crystal, system, theory, remark, result
clean α-Al2O3(1-102) slab, surface Al atom (bonded to 6 O; 1.7 Å below the surface's top heavy atom; one of 10 alike), HSE06 ΔSCF on r2SCAN+rVV10 geometries, -, core-level Al 2p3/2 binding-energy shift (relative to the substrate's own line) 0.21 eV
clean AlN(10-10) slab, "surface Al atom (bonded to 3 N, and to C of the adsorbate; 0.1 Å above the adsorbate-free surface's top heavy atom) beside reacted CF2 (split into CF (on Al and N) and F (on Al)), θ = 1.08 nm⁻²", HSE06 ΔSCF on r2SCAN+rVV10 geometries, "its lab check passed, but had no case like this; other products may be lower", core-level Al 2p3/2 binding-energy shift (relative to the substrate's own line) 0.97 eV
clean NiAl(110) slab, "surface Al atom (bonded to 6 Ni and 2 Al, and to N of the adsorbate; 0.3 Å above the adsorbate-free surface's top heavy atom) beside intact adsorbed NMe3, θ = 1.08 nm⁻²", RPBE ΔSCF on r2SCAN+rVV10 geometries, "its lab check passed, but had no case like this", core-level Al 2p3/2 binding-energy shift (relative to the substrate's own line) 0.30 eV
clean RuAl(110) slab, "surface Al atom (bonded to 6 Ru and 3 Al, and to F of the adsorbate; level with the adsorbate-free surface's top heavy atom) beside reacted ClF3 (split into Cl (on Al and Ru), F (on Al and Ru) and 2 × F (on Al)), θ = 1.00 nm⁻²", r2SCAN ΔSCF on r2SCAN+rVV10 geometries, "its lab check passed, but had no case like this; other products may be lower", core-level Al 2p3/2 binding-energy shift (relative to the substrate's own line) 0.66 eV; initial-state part of the Al 2p3/2 shift (relative to the substrate's own line) 0.64 eV; final-state (screening) part of the Al 2p3/2 shift (relative to the substrate's own line) 0.02 eV
α-cristobalite SiO2(101) with 2.4 OSiMe3 and 2.4 OH per nm², "Al atom (bonded to 3 C, and to O of the surface) of intact adsorbed AlMe3, coverage 0.61 per nm²", HSE06 ΔSCF on r2SCAN+rVV10 geometries, not checked against measurements; one of several forms of this termination, core-level Al 2p3/2 binding-energy shift (relative to Al bonded to 3 C in gaseous AlMe3) -2.15 eV